Computed values

DFT (PBEsol) run on YAg (Pm-3m, #221) finished: DOS within ~0.2 eV of EF = 0.643 states/eV per atom, average vF = 5.533 10⁵ m/s
RPBE run on NaTiSSe (Pmm2, #25) finished: DOS within ~0.2 eV of EF = 0.552 states/eV per atom, spin polarization ratio near the Fermi energy = 94.20 %, highest spin moment of any atom = 0.835 Bohr magnetons
DFT (PBE) run on SrLi2Ga (R-3m) finished: DOS within ~0.2 eV of EF = 0.615 states/eV per atom, average vF = 4.050 10⁵ m/s
vdW-DF-cx run on Hf2ZrTi2N5 (Imm2, #44) finished: DOS within ~0.2 eV of EF = 0.349 states/eV per atom
DFT (PBE) run on SrHfTe6, two-dimensional structure, +1% biaxial strain in its plane finished: DOS within ~0.2 eV of EF = 0.389 states/eV per atom
DFT (PBE) run on PbGe (I-4m2, #119), on the lattice of PbSn finished: DOS within ~0.2 eV of EF = 0.695 states/eV per atom, average vF = 9.772 10⁵ m/s
DFT (PBEsol) run on PtPdSnSi (Pmc2_1, #26), -1.5% biaxial strain in the (010) plane finished: DOS within ~0.2 eV of EF = 0.261 states/eV per atom, strain energy per atom = 4.659 meV per atom, mean in-plane stress (negative in compression) = -2.854 GPa
DFT (PBEsol) run on Li2MgSn (Fm-3m, #225), on the lattice of Li2MgPb finished: DOS within ~0.2 eV of EF = 0.246 states/eV per atom, average vF = 7.953 10⁵ m/s
vdW-DF-cx run on NbVC (P3m1, #156), +4.5% biaxial strain in the (11-20) plane finished: DOS within ~0.2 eV of EF = 0.513 states/eV per atom, strain energy per atom = 66.53 meV per atom, mean in-plane stress (negative in compression) = 18.01 GPa
DFT (PBE) run on Zintl phase NaTl finished: DOS within ~0.2 eV of EF = 0.416 states/eV per atom, average vF = 6.661 10⁵ m/s
r2SCAN+D4 run on HAsTe3 (R-3, #148), at 2 GPa finished: DOS within ~0.2 eV of EF = 0.424 states/eV per atom
DFT (PBEsol) run on PbGe3 (R3m, #160), on the lattice of SnGe3 finished: DOS within ~0.2 eV of EF = 0.126 states/eV per atom